Calculated properties

Q: What does r2SCAN+SOC give for n-type carriers in Ba2Bi2S5 [#12] (remark: The undoped crystal's own electrons and holes change the coefficient by 10 μV/K or more up to 10¹⁸ per cm³ at 900 K, and the second set's often at heavier doping and lower temperature too. Those values hang on the gap, and on giving electrons and holes the same relaxation time. r2SCAN usually makes a gap too narrow. HSE06 gives these bands a gap of 1.28 eV)?
A: The maximum S²σ/τ at 300 K for abs(S) ≥ 100 μV/K is 8.9 ×10¹⁰ W/(m K² s).

Q: What does HSE06+SOC give for n-type carriers in LiRh2Si2 [#127]?
A: The S (300 K, doping 1e+18 cm⁻³) is 1 μV/K, the S (300 K, doping 1e+19 cm⁻³) is 1 μV/K, the S (300 K, doping 1e+20 cm⁻³) is 1 μV/K and the S (300 K, doping 1e+21 cm⁻³) is 0 μV/K.